Crystal; Space group; Functional; Result
Mg3CrO6; R-3, no. 148; DFT (r2SCAN); volume 10.1 Å³ per atom
Mg3MnS4; P-43m; hybrid DFT (HSE06); calculated band gap 3.95 eV